{"formula": "CoFeMn2Y2Ge4", "sg": "C222, #21", "xc": "DFT-PBEsol", "energy relative to the composition-weighted average of YMnFeGe2 and YMnCoGe2 in their I-4m2 forms [meV per atom]": -5.393, "Voigt-Reuss-Hill Poisson ratio ν_VRH": 0.286, "speed of sound (longitudinal, polycrystalline) [km s⁻¹]": 5.508, "v_t (polycrystal) [km s⁻¹]": 3.014, "Debye temperature from elastic constants [K]": 398.6}